r2SCAN ΔSCF on r2SCAN+rVV10 geometries predicts that an O atom (in OH; bonded to H, and to C of the surface; donating an H bond to O) of reacted atomic O (turned into OH (with H from the slab, on C)) on OCH3-functionalized α-cristobalite SiO2(101) (4.9 groups/nm²) (coverage 0.61 per nm²) (remark: not checked against measurements; other products may be lower) has an O 1s core-level shift with respect to O bound to 2 H atoms in gaseous H2O of -2.67 eV, an initial-state contribution to the O 1s core-level shift relative to O bonded to 2 H in gas-phase H2O of -0.66 eV and an O 1s BE shift due to final-state effects, referenced to O with 2 bonded H neighbors in H2O vapor of -2.01 eV.
PBEsol ΔSCF on HSE06 geometries predicts that an O atom (bonded to 1 P at 1.65 Å and 1 Si at 1.66 Å with an angle of 147°; bonded to the added P; at the Si/SiO2 interface at the channel's lower face) at a Si dangling bond (backed by two Si and one O) with P in place of the Si (charge 0; 0.3 Å into the Si from the Si/SiO2 interface at the channel's lower face) in a stack of La-doped HfO2/SiO2 on Si(001) (remark: atoms' shifts narrowly missed their lab check; one small model of the interface) has an O 1s chemical shift relative to the same atom in the absence of the defect of 0.14 eV, an O 1s core-level shift in the initial-state approximation, with respect to the same atom in the absence of the defect of 0.38 eV and a final-state (screening) contribution to the O 1s binding energy shift relative to the same atom in the defect-free structure of -0.24 eV.
r2SCAN ΔSCF on HSE06 geometries gives an O atom (bonded to 3 Al at 1.74 to 1.92 Å; 2.2 Å from the defect's centre; 5.0 Å into the amorphous Al2O3 from the interface at the Si face (0001) of 4H-SiC) at an O vacancy (charge +2; 5.3 Å into the amorphous Al2O3 from the interface at the C face (000-1) of 4H-SiC) in a stack of Al2O3 layer on the 4H-SiC(0001) surface (remark: atoms' shifts narrowly missed their lab check; one small model of the interface; includes a wider rearrangement of the stack; not converged with the cell's size) an O 1s chemical shift relative to the same atom in the absence of the defect of 0.86 eV.
HSE06 ΔSCF predicts that an O atom (bonded to 3 Al at 1.77 to 1.87 Å; 2.7 Å from the defect's centre; 2.2 Å into the amorphous Al2O3 from the interface) at an O vacancy with added F (charge +1; 0.9 Å into the amorphous Al2O3 from the interface) in a stack of Al2O3/In0.5Ga0.5As(001) stack (As-terminated substrate) (remark: atoms' shifts narrowly missed their lab check; one small model of the interface; the alloy is an ordered stand-in) has an O 1s chemical shift relative to the same atom in the absence of the defect of 0.98 eV.
HSE06 ΔSCF on r2SCAN geometries predicts that an O atom (neighbours Ga at 1.89 Å (which has 4 O), In at 2.17 Å (6 O), In at 2.20 Å (6 O), In at 2.29 Å (5 O)) in non-crystalline In–Ga–Zn oxide with [In]:[Ga]:[Zn] = 3:1:1 (defect-free, quenched sample 6) (remark: not checked against measurements; a learned potential made the glass) has an O 1s BE shift vs. mean O BE of the defect-free film of -0.01 eV.
PBEsol ΔSCF on r2SCAN geometries gives a H–Si defect pair (H_i–Si_La) in A-type lanthanum sesquioxide (charge +2, atom: O with 5 La at 2.40 to 2.79 Å, 3.7 Å from the defect) (remark: such values missed their lab check) an oxygen 1s core-electron binding energy minus its value at the same site in the defect-free lattice of -0.07 eV and an O 1s binding energy minus its site-averaged value in the defect-free lattice of -0.33 eV.
HSE06 ΔSCF gives an O atom (bonded to 2 Al at 1.75 to 1.76 Å and 1 Hf at 2.11 Å; 2.4 Å from the defect's centre; 0.9 Å into the amorphous Al2O3 from the interface) at interstitial H (charge -1; 0.1 Å into the amorphous HfO2 from the interface) in a stack of a-HfO2/a-Al2O3 stack (remark: atoms' shifts narrowly missed their lab check; one small model of the interface; includes a wider rearrangement of the stack) an O 1s chemical shift relative to the same atom in the absence of the defect of -0.57 eV.
r2SCAN ΔSCF gives an O atom (neighbours Zn at 1.89 Å (which has 4 O), In at 2.12 Å (6 O), In at 2.13 Å (6 O)) in non-crystalline In–Ga–Zn oxide with [In]:[Ga]:[Zn] = 1:1:2 (defect-free, quenched sample 8) (remark: not checked against measurements; a learned potential made the glass) an O 1s BE shift vs. mean O BE of the defect-free film of -1.00 eV.
r2SCAN ΔSCF predicts that the O atom (of those within 4 Å) whose 1s level changes most at an O vacancy (charge +2) in In-Zn-O in the amorphous phase (In:Zn at. ratio 1:3) (remark: not checked against measurements; a learned potential made the glass; without the cell's charged background, about 0.2 eV higher per unit of positive charge; some sites include a lasting rearrangement of the glass) has an average O 1s chemical shift from the mean oxygen binding energy in the defect-free film (34 sites) of 0.33 eV, a ΔBE(O 1s) relative to the O mean in the defect-free film (min of 34 sites) of -0.57 eV, a highest O 1s core-level shift among 34 sites, relative to the mean O 1s binding energy of the defect-free film of 1.16 eV, an O 1s core-level shift (CLS) from the mean O 1s binding energy of the defect-free film, averaged over the 8 sites with 2 In and 2 Zn nearest neighbours of 0.29 eV, an O 1s core-level shift (CLS) from the mean O 1s binding energy of the defect-free film, averaged over the 14 sites with 1 In and 3 Zn nearest neighbours of 0.45 eV and a mean shift in O 1s core-electron binding energy (ΔCEBE) across the 8 sites whose first coordination shell is 4 Zn, measured from the O average in the defect-free film of 0.41 eV.
r2SCAN ΔSCF gives an O atom (neighbours In at 2.13 Å (which has 6 O), In at 2.16 Å (6 O), In at 2.28 Å (6 O), In at 2.30 Å (6 O)) in non-crystalline In–Ga–Zn oxide with [In]:[Ga]:[Zn] = 10:1:1 (defect-free, quenched sample 6) (remark: not checked against measurements; a learned potential made the glass) an O 1s BE shift vs. mean O BE of the defect-free film of -0.31 eV.
PBEsol ΔSCF on r2SCAN geometries gives a Li–Li defect pair (Li_Ga–Li_Ga) in monoclinic gallium sesquioxide (charge 0, on the Ga site with 4 O at 1.84 to 1.87 Å, atom: O with 1 O at 1.50 Å, 2 Ga at 1.96 to 2.14 Å and 1 Li at 2.05 Å, 2.1 Å from the defect) (remark: such values missed their lab check; less sure, as charge may have moved towards the hole) an oxygen 1s core-electron binding energy minus its value at the same site in the defect-free lattice of 2.05 eV and an O 1s binding energy minus its site-averaged value in the defect-free lattice of 2.16 eV.
r2SCAN ΔSCF gives an O atom (of a hydroxyl; neighbours In at 2.22 Å (which has 6 O), In at 2.23 Å (6 O); H at 0.968 Å; 0.97 Å from the defect) at interstitial H (charge -1; as a hydroxyl; nearest metals In at 2.5 Å, In at 2.6 Å, In at 2.8 Å, In at 2.9 Å and In at 3.3 Å) in In-Zn-O in the amorphous phase (In:Zn at. ratio 1:2) (remark: a learned potential made the glass; metals trap two of the electrons, and in HSE06 such forms are almost never as stable as charge +1; includes a lasting rearrangement of the glass; without the cell's charged background, about 0.2 eV higher per unit of positive charge) an O 1s BE shift vs. mean O BE of the defect-free film of 1.45 eV.
HSE06 ΔSCF on r2SCAN geometries predicts that an O atom (of a hydroxyl; neighbours Ga at 1.86 Å (which has 4 O), Zn at 2.02 Å (4 O); H at 0.986 Å; 0.99 Å from the defect) at interstitial H (charge +1; as a hydroxyl; nearest metals Ga at 2.3 Å, Ga at 2.3 Å, Zn at 2.4 Å, Ga at 2.7 Å and Zn at 3.0 Å) in Ga-Zn-O in the amorphous phase (Ga:Zn at. ratio 1:1) (remark: a learned potential made the glass; includes a lasting rearrangement of the glass; without the cell's charged background, about 0.2 eV higher per unit of positive charge) has an O 1s BE shift vs. mean O BE of the defect-free film of 1.16 eV.
r2SCAN ΔSCF on r2SCAN+rVV10 geometries gives an O atom (bonded to C and Si; O-C 1.44 Å, O-Si 1.61 Å; one of 2 alike) of intact adsorbed Si(OEt)4 on bare Al(111) (coverage 0.91 per nm²) (remark: not checked against measurements; the hole is probably overscreened in this small cell) a core-level O 1s binding-energy shift (relative to O bonded to C and Si in gaseous Si(OEt)4, after adding the adsorbate-free surface's work function) of 0.13 eV and a final-state (screening) part of the O 1s shift (relative to O bonded to C and Si in gaseous Si(OEt)4, after adding the adsorbate-free surface's work function) of -1.48 eV.
PBEsol ΔSCF on r2SCAN geometries predicts that Lu on Hf's site next to interstitial Cu in monoclinic HfO2 (space group P21/c) (charge 0, atom: O with 1 Cu at 1.89 Å, 2 Hf at 2.06 to 2.16 Å and 1 Lu at 2.22 Å, 1.9 Å from the defect) (remark: such values missed their lab check) has an oxygen 1s core-electron binding energy minus its value at the same site in the defect-free lattice of 0.47 eV and an O 1s binding energy minus its site-averaged value in the defect-free lattice of 0.23 eV.
PBEsol ΔSCF on HSE06 geometries predicts that an O atom (bonded to 1 H at 0.98 Å and 2 Al at 1.78 to 1.87 Å; bonded to the added H; 2.4 Å into the amorphous Al2O3 from the interface) at an O vacancy with added 2 H (charge +4; 1.1 Å into the amorphous Al2O3 from the interface) in a stack of a-Al2O3/a-InGa3Zn2O8 stack (remark: atoms' shifts narrowly missed their lab check; one small model of the interface; includes a wider rearrangement of the stack; an unsure alignment; atoms move off their sites; the passivant doesn't stay bonded at the defect) has a ΔE_B(O 1s) referenced to the average line position inside the a-Al2O3 layer without the defect of 3.13 eV, an initial-state contribution to the O 1s core-level shift relative to the mean line position inside defect-free amorphous Al2O3 of 2.76 eV and a final-state relaxation component of the oxygen 1s photoemission shift from the average line inside the amorphous Al2O3 before the defect is introduced of 0.37 eV.
LAK ΔSCF on r2SCAN geometries predicts that an O atom (neighbours Ga at 1.95 Å (which has 4 O), In at 2.15 Å (5 O), In at 2.17 Å (6 O), Zn at 2.28 Å (4 O); 2.02 Å from the defect) at an O vacancy holding one H (charge -1; as H on metal; the missing O was bonded to 1 In and 2 Zn; nearest metals Zn at 1.8 Å, Zn at 2.0 Å, In at 2.1 Å, In at 3.3 Å and Ga at 3.4 Å) in non-crystalline In–Ga–Zn oxide with [In]:[Ga]:[Zn] = 3:1:2 (remark: not checked against measurements; a learned potential made the glass; it may ionize in a larger cell; metals trap two of the electrons, and in HSE06 such forms are almost never as stable as charge +1; without the cell's charged background, about 0.2 eV higher per unit of positive charge) has an O 1s BE shift vs. mean O BE of the defect-free film of -0.48 eV.
HSE06 ΔSCF predicts that an O atom (bonded to 1 H at 0.99 Å, 1 Zn at 2.13 Å, 1 Hf at 2.20 Å and 1 In at 2.37 Å; bonded to the added H; 0.6 Å into the amorphous In3GaZn2O8 from the interface) at an O vacancy with added H (charge +3; 1.1 Å into the amorphous In3GaZn2O8 from the interface) in a stack of amorphous HfO2 on amorphous In3GaZn2O8 (remark: atoms' shifts narrowly missed their lab check; one small model of the interface; includes a wider rearrangement of the stack; atoms move off their sites; the passivant doesn't stay bonded at the defect) has an O 1s chemical shift relative to the same atom in the absence of the defect of 1.84 eV.
LAK ΔSCF on r2SCAN geometries gives an O atom (neighbours Ga at 1.84 Å (which has 4 O), In at 2.10 Å (5 O), In at 2.11 Å (5 O)) in In-Ga-O in the amorphous phase (In:Ga at. ratio 2:1) (defect-free, quenched sample 8) (remark: not checked against measurements; a learned potential made the glass) an O 1s BE shift vs. mean O BE of the defect-free film of 0.06 eV.
HSE06 ΔSCF on r2SCAN geometries gives an O atom (neighbours Zn at 1.91 Å (which has 5 O), Zn at 1.93 Å (5 O), Zn at 1.95 Å (5 O), Ga at 2.08 Å (5 O); 3.65 Å from the defect) at an O vacancy holding one H (charge +1; as H on metal; the missing O was bonded to 2 In and 2 Zn; nearest metals Zn at 2.0 Å, In at 2.1 Å, In at 2.1 Å, Ga at 3.7 Å and Ga at 3.7 Å) in non-crystalline In–Ga–Zn oxide with [In]:[Ga]:[Zn] = 5:1:6 (remark: not checked against measurements; a learned potential made the glass; includes a lasting rearrangement of the glass; without the cell's charged background, about 0.2 eV higher per unit of positive charge) an O 1s BE shift vs. mean O BE of the defect-free film of -0.42 eV.
r2SCAN ΔSCF gives a N–Hf defect pair (N_O–Hf_Al) in rhombohedral lanthanum aluminium oxide (charge +2, atom: O with 1 N at 1.55 Å, 1 Al at 1.87 Å and 4 La at 2.47 to 3.22 Å, 1.5 Å from the defect) (remark: such values missed their lab check) a binding-energy shift of the O 1s photoemission peak from its position in the defect-free material of 2.44 eV, an initial-state contribution to the O 1s core-level shift relative to the perfect crystal of 2.70 eV and a ΔE_B(O 1s) due to final-state effects (vs. the pristine host) of -0.26 eV.
PBEsol ΔSCF on HSE06 geometries predicts that an O atom (bonded to 2 Si at 1.61 to 1.67 Å with an angle of 131°; 3.1 Å from the defect's centre; 1.5 Å into the amorphous SiO2 from the interface) at a Si dangling bond (backed by two Si and one Ge, a centre of the Pb family) (charge -1; 0.7 Å into the Si0.75Ge0.25 from the interface) in a stack of SiO2-capped Si0.75Ge0.25(001) pseudomorphically strained to silicon (remark: atoms' shifts narrowly missed their lab check; one small model of the interface; the alloy is an ordered stand-in) has an O 1s chemical shift relative to the same atom in the absence of the defect of -0.58 eV, an O 1s core-level shift in the initial-state approximation, with respect to the same atom in the absence of the defect of -0.54 eV and a final-state (screening) contribution to the O 1s binding energy shift relative to the same atom in the defect-free structure of -0.04 eV.
r2SCAN ΔSCF gives an O atom (neighbours Ga at 1.81 Å (which has 4 O), Zn at 1.88 Å (4 O), Zn at 2.05 Å (4 O); 2.63 Å from the defect) at an O vacancy (charge +2; the missing O was bonded to 2 In and 1 Ga; nearest metals In at 2.3 Å, Ga at 2.7 Å, In at 2.8 Å, Ga at 3.1 Å and Ga at 3.3 Å) in non-crystalline In–Ga–Zn oxide with [In]:[Ga]:[Zn] = 1:4:1 (remark: not checked against measurements; a learned potential made the glass; without the cell's charged background, about 0.2 eV higher per unit of positive charge) an O 1s BE shift vs. mean O BE of the defect-free film of -0.44 eV.
PBEsol ΔSCF on r2SCAN+rVV10 geometries predicts that an O atom (in CO2; bonded to C; accepting 2 H bonds from N) of reacted CO2 (turned into CHNO2 (with NH from the slab, on Ti)) on NH-terminated TiN(111) (1 ML of NH on the sites of the next N layer) (coverage 1.08 per nm²) (remark: not checked against measurements; an idealized termination; other products may be lower) has a BE(O 1s) + Φ(adsorbate-free surface) − BE(O 1s, O bonded to C in CO2 gas) of -7.92 eV.
HSE06 ΔSCF on r2SCAN+rVV10 geometries predicts that an O atom (bonded to C, and to Zr of the surface; one of 2 alike) of intact adsorbed CO2 on monoclinic ZrO2(-111) hydroxylated to 4.5 bridged OH groups/nm² (coverage 0.75 per nm²) (remark: not checked against measurements; a bond of the surface opens) has an O 1s BE shift (reference: O attached to C in CO2 vapor) of -4.85 eV.
r2SCAN ΔSCF predicts that an O atom (bonded to 1 Si at 1.60 Å and 1 La at 2.20 Å with an angle of 137°; bonded to the added La; 4.5 Å into the amorphous SiO2 from the electrode's outer plane) at La on Si's site (3.0 Å into the amorphous SiO2 from the electrode's outer plane) in a stack of W(110)/a-SiO2/W(110) stack with 1.8 extra O atoms per nm² (remark: atoms' shifts narrowly missed their lab check; one small model of the interface; the stack has a lower, rebuilt form; includes a wider rearrangement of the stack; atoms move off their sites) has an O 1s chemical shift relative to the same atom in the absence of the defect of -2.06 eV.
PBEsol ΔSCF on r2SCAN geometries predicts that a Li–Li defect pair (Li_i–Li_Zn) in zinc monoxide (charge 0, atom: O with 2 Li at 1.95 to 1.96 Å and 3 Zn at 1.97 to 2.00 Å, 1.9 Å from the defect) (remark: such values missed their lab check) has a binding-energy shift of the O 1s photoemission peak from its position in the defect-free material of -0.17 eV.
HSE06 ΔSCF gives an O atom (bonded to 3 Al at 1.78 to 1.92 Å; 2.7 Å from the defect's centre; 0.5 Å into the amorphous Al2O3 from the interface) at interstitial O (charge -2; 0.4 Å into the amorphous SiO2 from the interface) in a stack of amorphous Al2O3 on amorphous SiO2 (remark: atoms' shifts narrowly missed their lab check; one small model of the interface; includes a wider rearrangement of the stack; atoms move off their sites; a lower structure may be missing) an O 1s chemical shift relative to the same atom in the absence of the defect of -1.93 eV.
HSE06 ΔSCF gives an O atom (bonded to 2 Si at 1.65 to 1.66 Å with an angle of 142°; 3.0 Å from the defect's centre; 0.1 Å into the Si from the Si/SiO2 interface at the channel's upper face) at interstitial H (charge 0; spin moment 1 μB; 1.3 Å into the amorphous SiO2 from the Si/SiO2 interface at the channel's upper face) in a stack of ZrO2/SiO2 on Si(001) (remark: atoms' shifts narrowly missed their lab check; one small model of the interface; the mean of any spin-split line; includes this model's interface dipole) a ΔBE of O 1s (reference: mean line inside the a-SiO2 on top of the channel, defect absent) of -1.04 eV.
RPBE ΔSCF on r2SCAN+rVV10 geometries predicts that an O atom (bonded to S, and to Ru of the surface) of intact adsorbed SO2 on Ru(0001)-(2×2) with 0.25 ML of O in hcp sites (coverage 0.99 per nm²) (remark: not checked against measurements) has a BE(O 1s) + Φ(adsorbate-free surface) − BE(O 1s, O bonded to S in SO2 gas) of -4.37 eV.
r2SCAN ΔSCF on r2SCAN+rVV10 geometries predicts that an O atom (in C11H20O2; bonded to C, and to Si of the surface; accepting an H bond from O) of reacted 2,2,6,6-tetramethyl-3,5-heptanedione (enol) (inserted into a surface Si-N bond) on a-Si3N4 with 4.3 NH2 sites and 4.3 NH sites per nm² of surface (coverage 0.43 per nm²) (remark: not checked against measurements; one small patch, and a learned potential made the glass; the surface is metastable, as it has a lower form; other products may be lower) has a core-level O 1s binding-energy shift (relative to O bonded to C in gaseous Hthd) of -1.32 eV, an initial-state part of the O 1s shift (relative to O bonded to C in gaseous Hthd) of -0.39 eV and a final-state (screening) part of the O 1s shift (relative to O bonded to C in gaseous Hthd) of -0.93 eV.
r2SCAN ΔSCF on HSE06 geometries gives an O atom (bonded to 2 Si at 1.62 Å with an angle of 147°; 3.4 Å from the defect's centre; 2.5 Å into the amorphous SiO2 from the Si0.75Ge0.25/SiO2 interface at the channel's upper face) at a Si dangling bond (backed by one Ge, one O and one Si) with added CH3 (charge 0; 0.2 Å into the amorphous SiO2 from the Si0.75Ge0.25/SiO2 interface at the channel's upper face) in a stack of HfO2/SiO2 on Si0.75Ge0.25(001) strained to Si (remark: atoms' shifts narrowly missed their lab check; one small model of the interface; the alloy is an ordered stand-in) a ΔBE of O 1s (reference: mean line inside the a-SiO2 on top of the channel, defect absent) of 0.00 eV.